Simulation summary

| compound | case | method | remark | result |
|---|---|---|---|---|
| isolated neutral Rb–Sr diatomic system | lowest electronic state found, classical scattering, repulsive part of the potential, vs. center-of-mass energy | scalar-relativistic CCSD(T) | not checked against measurements | momentum-transfer cross section (at 100 eV) 5.40 Å²; momentum-transfer cross section (at 300 eV) 3.14 Å²; momentum-transfer cross section (at 1000 eV) 1.58 Å² |
| isolated neutral Sr–Pt diatomic system | lowest electronic state found, classical scattering, repulsive part of the potential, vs. center-of-mass energy | scalar-relativistic PBE0 | not checked against measurements | momentum-transfer cross section (at 100 eV) 4.98 Å²; momentum-transfer cross section (at 300 eV) 3.31 Å²; momentum-transfer cross section (at 1000 eV) 1.93 Å²; momentum-transfer cross section (at 3000 eV) 1.07 Å² |
| isolated neutral Si–Sn diatomic system | lowest electronic state found, classical scattering, repulsive part of the potential, vs. center-of-mass energy | scalar-relativistic CCSD(T) | not checked against measurements; the basis may hold a barely bound electron too tightly | momentum-transfer cross section (at 3000 eV) 0.584 Å² |
| isolated neutral Li–Cd diatomic system | lowest electronic state found, classical scattering, repulsive part of the potential, vs. center-of-mass energy | scalar-relativistic r2SCAN | not checked against measurements | momentum-transfer cross section (at 100 eV) 2.12 Å²; momentum-transfer cross section (at 300 eV) 1.09 Å²; momentum-transfer cross section (at 1000 eV) 0.464 Å²; momentum-transfer cross section (at 3000 eV) 0.186 Å² |
| isolated neutral Y–Xe diatomic system | lowest electronic state found, classical scattering, repulsive part of the potential, vs. center-of-mass energy | scalar-relativistic ωB97M-V | not checked against measurements | momentum-transfer cross section (at 100 eV) 6.12 Å²; momentum-transfer cross section (at 300 eV) 3.65 Å²; momentum-transfer cross section (at 1000 eV) 1.92 Å²; momentum-transfer cross section (at 3000 eV) 1.02 Å² |
| an isolated pair of neutral Ne and Pb atoms | lowest electronic state found, classical scattering by the repulsive part of the potential, by centre-of-mass energy | scalar-relativistic Hartree-Fock | not checked against measurements | momentum-transfer cross section (at 100 eV) 3.81 Å²; momentum-transfer cross section (at 300 eV) 2.30 Å²; momentum-transfer cross section (at 1000 eV) 1.17 Å²; momentum-transfer cross section (at 3000 eV) 0.573 Å² |
| isolated neutral As–Y diatomic system | lowest electronic state found, classical scattering, repulsive part of the potential, vs. center-of-mass energy | scalar-relativistic ωB97M-V | not checked against measurements | momentum-transfer cross section (at 100 eV) 4.58 Å²; momentum-transfer cross section (at 300 eV) 2.78 Å²; momentum-transfer cross section (at 1000 eV) 1.47 Å²; momentum-transfer cross section (at 3000 eV) 0.780 Å² |
| isolated neutral Hg–Tl diatomic system | lowest electronic state found, classical scattering, repulsive part of the potential, vs. center-of-mass energy | scalar-relativistic PBE0 | not checked against measurements | momentum-transfer cross section (at 100 eV) 6.31 Å²; momentum-transfer cross section (at 300 eV) 4.18 Å²; momentum-transfer cross section (at 1000 eV) 2.45 Å²; momentum-transfer cross section (at 3000 eV) 1.41 Å² |